Formula	Symmetry	Theory	Mean imaginary part of the interband dielectric function from 800 to 2500 nm
MoRh4Pt4	I4/mmm	DFT-r2SCAN	90
tetragonal SrMgIn3	I-4m2	DFT-r2SCAN	22
tetragonal YVRu2	P4/mmm	DFT-r2SCAN	38
orthorhombic CaAg6Au6	Immm	DFT-r2SCAN	32